First-principles data

Task: estimate the SevenNet-0 (machine-learned potential) result for Cd2ZnSSe2 [Cm] (+2% equibiaxial strain in (100)).
Answer: cell volume per atom 26.9 Å^3/atom

Q: What does DFT-PBEsol give for Sn3Ge5 [P3m1] (-1% equibiaxial strain in (0001))?
A: The cell volume per atom is 26.7 Å^3/atom.